According to r²SCAN+rVV10, monoclinic Ba6 Bi2 N1 Sb1 (space group P2_1/c, No. 14) has a mean atomic volume of 41 A^3/atom.

According to DFT (r2SCAN), SrPdAu2 (space group R-3m) has an electronic density of states at the Fermi level N(EF) of 0.30 per eV per atom.

According to r²SCAN+rVV10, triclinic C18H16CoN14O2 (space group P-1, No. 2) has a magnetic moment of 0.1 μB per atom.

According to DFT (r2SCAN), monoclinic Au2 Cu5 Zn2 (space group C2, No. 5) has a mean atomic volume of 13 A^3/atom.

At the r²SCAN+rVV10 level, orthorhombic Ba7 Bi1 Te5 (space group Cmcm, No. 63) shows a magnetic moment of 0.1 μB per atom.

According to DFT (r2SCAN), monoclinic Cu1 Ga1 (space group C2/m, No. 12) has a CIELAB lightness L* of 85, an a* (CIELAB colour) of 2, a CIE 1976 b* coordinate of -1 and a chroma C* of 2.

According to DFT (r2SCAN), monoclinic Bi1 Cr1 Na2 Se4 (space group P2/m, No. 10) has a 6s orbital population per Bi atom (occupied states) of 2.0, a DOS-weighted average of E − E_VBM over occupied Bi 6s states of -10.05 eV, a 6p orbital population per Bi atom (occupied states) of 2.3, a 3d orbital population per Cr atom (occupied states) of 4.6, a DOS-weighted average of E − E_VBM over occupied Cr 3d states of -2.23 eV and a 4p orbital population per Se atom (occupied states) of 4.8.

At the DFT (r2SCAN) level, monoclinic Ho1 Li1 O2 (space group P2_1/c, No. 14) shows a hole effective mass at 4° from [101] of 1.1 m₀, a hole effective mass along the b axis of 1.2 m₀ and a hole effective mass at 3° from [10−1] of 21 m₀.